First-principles data

An O atom (bonded to 3 Al at 1.76 to 1.83 Å; 2.9 Å from the defect's centre; 3.3 Å into the amorphous Al2O3 from the interface) at an O vacancy with added H (charge +3; 1.6 Å into the amorphous Al2O3 from the interface) in a stack of β-phase Ga2O3(-201) with an amorphous Al2O3 overlayer was studied in HSE06 ΔSCF (remark: atoms' shifts narrowly missed their lab check; one small model of the interface; the glass has partly ordered; includes a wider rearrangement of the stack; atoms move off their sites; the passivant doesn't stay bonded at the defect), where its O 1s core-level shift (CLS) referenced to the same atom in the defect-free cell equals 1.24 eV.

Within r2SCAN ΔSCF on HSE06 geometries, an O atom (bonded to 2 Si at 1.57 to 1.59 Å with an angle of 161°; 2.3 Å from the defect's centre; 0.2 Å into the amorphous HfO2 from the SiO2/HfO2 interface nearest the channel's lower face) at interstitial H (charge -1; 0.3 Å into the amorphous HfO2 from the SiO2/HfO2 interface nearest the channel's lower face) in a stack of HfO2/SiO2 on Si(110) (remark: atoms' shifts narrowly missed their lab check; one small model of the interface; includes this model's interface dipole) is found to have an O 1s XPS peak shift on the binding-energy scale, measured from the mean position inside the defect-free amorphous SiO2 covering the top of the channel of -0.93 eV.

Within PBEsol ΔSCF on r2SCAN+rVV10 geometries, an O atom (bonded to H and C, and to La of the surface) of intact adsorbed acetic acid on clean h-La2O3(0001) surface (surface coverage 0.83 nm⁻²) (remark: not checked against measurements; at best metastable, as a reacted form is lower; a little less sure, as it converged slowly) is found to have a BE(O 1s) − BE(O 1s of O bonded to H and C in gaseous AcOH) of -3.15 eV.

Within r2SCAN ΔSCF on r2SCAN+rVV10 geometries, an O atom (in C2H3O2; bonded to C, and to Zr of the surface) of reacted acetic acid (split into C2H3O2 (on Zr) and H (on O)) on hydroxylated monoclinic ZrO2(001), with 7.5 bridging OH per nm² (coverage 0.93 per nm²) (remark: not checked against measurements; other products may be lower) is found to have a chemical shift ΔEb of the oxygen 1s binding energy relative to oxygen bonded to carbon in AcOH vapour of -1.62 eV, an O 1s binding-energy shift excluding final-state relaxation, relative to O bound to C in gaseous AcOH of 0.28 eV and a final-state term of ΔBE(O 1s) vs. gas-phase AcOH (reference O bonded to C) of -1.90 eV.

Within HSE06 ΔSCF, an O atom (bonded to 1 Si at 1.63 Å and 1 Hf at 1.98 Å with an angle of 148°; 3.2 Å from the defect's centre; 0.9 Å into the amorphous HfO2 from the interface) at a Si dangling bond (backed by three Si) (charge -1; 0.3 Å into the Si from the interface) in a stack of HfO2/Si(001) (remark: atoms' shifts narrowly missed their lab check; one small model of the interface) is found to have an oxygen 1s binding energy minus its average over the interior of the amorphous HfO2 lacking the defect of -0.50 eV.

An O atom (neighbours Ga at 1.86 Å (which has 4 O), In at 2.06 Å (6 O), In at 2.17 Å (6 O); 3.73 Å from the defect) at an O vacancy with one H 4.1 Å away (charge -1; as H on metal; the missing O was bonded to 3 In and 1 Ga; the metals nearest to the vacant site are In at 1.6 Å, In at 1.7 Å, In at 2.5 Å, In at 3.3 Å and In at 3.4 Å) in amorphous indium gallium zinc oxide with an atomic ratio of In:Ga:Zn = 4:1:1 was studied in LAK ΔSCF on r2SCAN geometries (remark: not checked against measurements; a learned potential made the glass; it may ionize in a larger cell; metals trap two of the electrons, and in HSE06 such forms are almost never as stable as charge +1; without the cell's charged background, about 0.2 eV higher per unit of positive charge), where its ΔEB(O 1s) with respect to the pristine-film O average equals -0.43 eV.

A Sc substitutional on Hf next to an O vacancy (Sc_Hf–V_O) in m-HfO2 (charge -1, on the O site with 4 Hf at 2.14 to 2.25 Å, atom: O with 2 Hf at 2.02 to 2.10 Å and 1 Sc at 2.06 Å, 2.1 Å from the defect) was studied in PBEsol ΔSCF on r2SCAN geometries (remark: such values missed their lab check), where its ΔEB(O 1s) relative to the same site in the perfect lattice equals -0.56 eV and its O 1s core-level binding energy shift relative to the average over O sites in the perfect crystal equals -0.80 eV.

Within PBEsol ΔSCF on HSE06 geometries, an O atom (bonded to 3 Ga at 1.84 to 1.96 Å; 5.1 Å into the β-Ga2O3 from the interface) in a stack of β-phase Ga2O3(001) with an amorphous SiO2 overlayer (remark: atoms' shifts narrowly missed their lab check; one small model of the interface) is found to have an O 1s core-level shift relative to the mean binding energy inside the β-Ga2O3 of -0.01 eV, an initial-state part of the O 1s shift (relative to the mean line inside the β-Ga2O3) of 0.03 eV and a final-state (screening) part of the O 1s shift (relative to the mean line inside the β-Ga2O3) of -0.04 eV.

An O atom (bonded to 1 Si at 1.62 Å and 1 As at 1.90 Å with an angle of 119°; bonded to the added As; 0.8 Å into the amorphous Si3N4 from the interface) at a Si dangling bond (backed by two N and one O) with As in place of the Si (charge -2; at the interface) in a stack of SiO2 on Si3N4 was studied in HSE06 ΔSCF (remark: atoms' shifts narrowly missed their lab check; one small model of the interface; includes this model's interface dipole), where its oxygen 1s binding energy minus its average over the interior of the amorphous SiO2 lacking the defect equals -3.24 eV.

Within HSE06 ΔSCF on r2SCAN+rVV10 geometries, an O atom (in C4H9O; bonded to C, and to 2 Zn of the surface) of the adsorbed product of the step OH* + tBuOH → OtBu* + H2O on hydroxyl-covered wurtzite-type ZnO(0001) bearing 5.6 bridge-bonded OH groups per square nanometer (surface coverage 0.92 nm⁻²) (remark: not checked against measurements; the slab has an unscreened polarization field; the product may have lower forms) is found to have a core-level O 1s binding-energy shift (relative to O bonded to H and C in gaseous tBuOH) of -4.35 eV.

Within PBEsol ΔSCF on HSE06 geometries, an O atom (bonded to 2 Si at 1.61 to 1.62 Å with an angle of 124°; 5.2 Å from the defect's centre; 2.7 Å into the amorphous SiO2 from the interface) at an O vacancy (charge 0; 0.5 Å into the amorphous Al2O3 from the interface) in a stack of non-crystalline Al2O3 layer over a non-crystalline SiO2 underlayer (remark: atoms' shifts narrowly missed their lab check; one small model of the interface; includes this model's interface dipole) is found to have an oxygen 1s binding energy minus its average over the interior of the amorphous Al2O3 lacking the defect of 0.50 eV, an initial-state contribution to the O 1s core-level shift relative to the mean line position inside defect-free amorphous Al2O3 of -0.02 eV and a final-state relaxation component of the oxygen 1s photoemission shift from the average line inside the amorphous Al2O3 before the defect is introduced of 0.52 eV.

An O atom (neighbours Zn at 1.93 Å (which has 4 O), Zn at 1.93 Å (4 O), Zn at 1.93 Å (4 O); 3.76 Å from the defect) at an O vacancy holding one H (charge +1; as H on metal; the missing O was bonded to 1 Ga and 2 Zn; nearest metals Ga at 1.7 Å, Zn at 1.9 Å, Zn at 2.1 Å, Ga at 3.2 Å and Zn at 3.2 Å) in amorphous Ga-Zn oxide (Ga:Zn = 1:5) was studied in LAK ΔSCF on r2SCAN geometries (remark: not checked against measurements; a learned potential made the glass; without the cell's charged background, about 0.2 eV higher per unit of positive charge), where its ΔEB(O 1s) with respect to the pristine-film O average equals -0.59 eV.

A hydroxyl's O at interstitial H (charge +1) in amorphous In2O3 (a-In2O3) was studied in LAK ΔSCF on r2SCAN geometries (remark: a learned potential made the glass; without the cell's charged background, about 0.2 eV higher per unit of positive charge; some sites aren't minima in HSE06; some sites include a lasting rearrangement of the glass), where its O 1s core-level shift (CLS) averaged over 29 sites and referenced to the mean O binding energy in the defect-free film equals 1.78 eV, its ΔBE(O 1s) relative to the O mean in the defect-free film (min of 29 sites) equals 1.06 eV, its ΔBE(O 1s) relative to the O mean in the defect-free film (max of 29 sites) equals 2.54 eV, its average O 1s binding energy shift of the 6 O atoms coordinated by 2 In, with respect to the O average in the defect-free film equals 1.51 eV and its average O 1s binding energy shift of the 22 O atoms coordinated by 3 In, with respect to the O average in the defect-free film equals 1.85 eV.

An O atom (neighbours Zn at 1.92 Å (which has 4 O), In at 2.04 Å (4 O), In at 2.04 Å (5 O); 2.53 Å from the defect) at interstitial H (charge -1; as H on metal; nearest metals In at 1.9 Å, In at 2.0 Å, In at 2.9 Å, Zn at 3.1 Å and Zn at 3.4 Å) in amorphous oxide of In and Zn in the atomic ratio 5:1 was studied in HSE06 ΔSCF on r2SCAN geometries (remark: not checked against measurements; a learned potential made the glass; usually not the lowest form at this charge; without the cell's charged background, about 0.2 eV higher per unit of positive charge), where its ΔEB(O 1s) with respect to the pristine-film O average equals -0.53 eV.

An O atom (neighbours Zn at 1.91 Å (which has 4 O), Zn at 1.97 Å (5 O), Zn at 2.05 Å (5 O), In at 2.06 Å (5 O)) in amorphous indium gallium zinc oxide with an atomic ratio of In:Ga:Zn = 5:1:6 (undefected host, quenched structure no. 5) was studied in LAK ΔSCF on r2SCAN geometries (remark: not checked against measurements; a learned potential made the glass), where its ΔEB(O 1s) with respect to the pristine-film O average equals 0.15 eV.

An O atom (of a hydroxyl; neighbours Zn at 1.93 Å (which has 4 O), Zn at 2.19 Å (5 O), In at 2.44 Å (6 O); H at 0.986 Å; 0.99 Å from the defect) at interstitial H (charge -1; as a hydroxyl; nearest metals Zn at 2.5 Å, Zn at 2.6 Å, In at 2.7 Å, In at 2.8 Å and In at 2.9 Å) in amorphous oxide of In and Zn in the atomic ratio 2:1 was studied in LAK ΔSCF on r2SCAN geometries (remark: a learned potential made the glass; metals trap two of the electrons, and in HSE06 such forms are almost never as stable as charge +1; includes a lasting rearrangement of the glass; without the cell's charged background, about 0.2 eV higher per unit of positive charge), where its ΔEB(O 1s) with respect to the pristine-film O average equals 0.66 eV.

Within r2SCAN ΔSCF, an O atom (bonded to 3 Al at 1.71 to 1.91 Å; 2.6 Å from the defect's centre; 5.3 Å into the amorphous Al2O3 from the electrode's outer plane) at an O vacancy (3.8 Å into the amorphous Al2O3 from the electrode's outer plane) in a stack of amorphous Al2O3 between W(110) electrodes with 6.2 more O per nm² (remark: atoms' shifts narrowly missed their lab check; one small model of the interface; the stack has a lower, rebuilt form; includes a wider rearrangement of the stack; a lower structure may be missing; the shift's zero is unsure by a few tenths of an eV) is found to have an O 1s XPS chemical shift from the mean binding energy 3–5.5 Å from the metal electrode in defect-free amorphous Al2O3 of 0.52 eV.

Within r2SCAN ΔSCF on r2SCAN+rVV10 geometries, an O atom (bonded to W, and to Ru of the surface) of intact adsorbed WOCl4 on O(2×2)/Ru(0001) surface with hcp-site O at 1/4 ML coverage (surface coverage 0.99 nm⁻²) (remark: not checked against measurements; at best metastable, as a reacted form is lower) is found to have an O 1s binding energy shift relative to O bonded to W in gas-phase WOCl4 (work function of the adsorbate-free surface added) of -3.18 eV, an O 1s BE shift, initial-state part (adsorbate-free surface WF added, reference: O bonded to W in gas-phase WOCl4) of -0.59 eV and an electronic relaxation part of the work-function-corrected oxygen 1s XPS shift vs. O attached to W in WOCl4 vapour (Φ of the adsorbate-free surface added) of -2.59 eV.

Ir on Ge's site in rutile GeO2 (P42/mnm) (charge -1, atom: O with 2 Ge at 1.84 to 1.85 Å and 1 Ir at 2.01 Å, 2.0 Å from the defect) was studied in HSE06 ΔSCF on r2SCAN geometries (remark: such values missed their lab check), where its O 1s XPS chemical shift relative to the defect-free host equals -0.69 eV.

An O atom (in C5H7O2; bonded to C; accepting 2 H bonds from O) of reacted acetylacetone (enol) (split into C5H7O2 (on Ga) and H (on O)) on OH-terminated β-Ga2O3(010) with 5.8 terminal and 5.8 bridging hydroxyls per nm² (surface coverage 0.73 nm⁻²) was studied in HSE06 ΔSCF on r2SCAN+rVV10 geometries (remark: not checked against measurements; other products may be lower), where its shift in oxygen 1s binding energy from that of oxygen bonded to carbon in acetylacetone vapor equals -0.40 eV.

Within r2SCAN ΔSCF on HSE06 geometries, an O atom (bonded to 1 Si at 1.63 Å and 2 Zr at 2.17 to 2.33 Å; 4.8 Å from the defect's centre; 0.1 Å into the amorphous ZrO2 from the interface) at an O vacancy (charge +2; 2.8 Å into the amorphous ZrO2 from the interface) in a stack of non-crystalline ZrO2 layer over a non-crystalline SiO2 underlayer (remark: atoms' shifts narrowly missed their lab check; one small model of the interface; includes a wider rearrangement of the stack; atoms move off their sites) is found to have an oxygen 1s binding energy minus its average over the interior of the amorphous ZrO2 lacking the defect of 1.24 eV.

Within LAK ΔSCF on r2SCAN geometries, an O atom (neighbours Zn at 1.86 Å (which has 4 O), Ga at 1.89 Å (5 O), Ga at 1.92 Å (5 O)) in amorphous oxide of Ga and Zn in the atomic ratio 2:1 (undefected host, quenched structure no. 5) (remark: not checked against measurements; a learned potential made the glass) is found to have a ΔEB(O 1s) with respect to the pristine-film O average of -0.30 eV.

An O atom (in C2H3O; bonded to C, and to 3 Ta of the surface) of reacted acetic acid (split into C2H3O (on Ta), O (on Ta) and H (on Ta)) on bare θ-TaN(0001), ending in Ta (coverage 1.12 per nm²) was studied in RPBE ΔSCF on r2SCAN+rVV10 geometries (remark: not checked against measurements; the surface is metastable, as it has a lower form; other products may be lower), where its O 1s binding energy shift relative to O bonded to C in gas-phase AcOH (work function of the adsorbate-free surface added) equals -0.87 eV.

Within r2SCAN ΔSCF on HSE06 geometries, an O atom (bonded to 1 H at 0.97 Å and 1 Si at 1.58 Å with an angle of 128°; bonded to the added H; 4.2 Å into the amorphous SiO2 from the interface) at an O vacancy with added H (charge +3; 4.6 Å into the amorphous SiO2 from the interface) in a stack of a-SiO2/a-InGaZnO4 stack (model 2) (remark: atoms' shifts narrowly missed their lab check; one small model of the interface; includes a wider rearrangement of the stack; atoms move off their sites; the passivant doesn't stay bonded at the defect; includes this model's interface dipole) is found to have an oxygen 1s binding energy minus its average over the interior of the amorphous InGaZnO4 lacking the defect of 3.59 eV.